Ni6MgAs4 (#187); GGA-PBEsol; N(E) within ~0.4 eV of E_F 0.565 states/eV per atom
Ga7InPSb7 (#8), neutral Va_Sb defect (site 1 of 7), 32-atom supercell, referenced to the pure elements; MS0 (remark: doubtful: it includes the strain energy of another functional's geometry); E_form 2.51 eV
Ti3VC2P2 (P3m1), neutral C vacancy (next to 6 Ti), 32-atom cell; r²SCAN; mean outward relaxation of the nearest neighbours around the defect 0.070 Å; greatest distance moved by any host atom 0.072 Å
TiZrHfTeSe5 (#8); r2SCAN+D3(BJ); formation energy per atom -1.37 eV per atom
VY2AsO8 (#119); GGA-PBEsol; m_e* 2.13 mₑ
V3TiC2P2 (11-20) surface (#156), film thickness 6.1 Å; PET-MAD-S 1.6 (machine-learned potential); surface energy σ 2.59 J/m^2
Ru3Ta2 (#139); r²SCAN; unit-cell edge length a 3.168 Å; unit-cell edge length c 15.61 Å
ScOI (#12), freestanding sheet, 2-layer slab; vdW-DF3-opt2; calculated band gap E_g 1.91 eV
TaLaGe (100) surface (#129), film thickness 8.1 Å; r²SCAN; surface energy σ 1.52 J/m^2
Ni2Pt, (010)-oriented slab, ~11 Å thick; WC; net spin moment 0.60 μB per atom
rhombohedral double perovskite TaBiBa2O6, La_Ba defect, substitution level 1/8; DFT-LDA; cell spin magnetic moment 0.997 μ_B; maximum local spin moment 0.270 μ_B
Mn4MoV (#216), neutral Va_V defect, simulation box of 24 atoms; r2SCAN+rVV10; N(E) within ~0.4 eV of E_F 1.278 states/eV per atom
Cu2GeS3 (#44), Pb_Cu defect, substitution level 1/10; vdW-DF2 (remark: doubtful: it includes the strain energy of another functional's geometry); energy of substitution 0.57 eV
Cd2MgSSe2 (010) surface (#36), film thickness 7.3 Å; HISS (remark: doubtful: it includes the strain energy of another functional's geometry); surface energy σ 0.40 J/m^2
Al3ReU2 (#194); GGA-PBEsol; crystal density 11.62 g/cm³; average nearest-neighbor distance ⟨d_NN⟩ 2.755 Å; unit-cell edge length a 5.196 Å; unit-cell edge length c 9.083 Å; mean bond length at the Re site for 6-fold coordination 2.718 Å
Li2O (P42/mnm), (101) surface, 12.4 Å film; DFT-LDA; CBM depth below vacuum 1.32 eV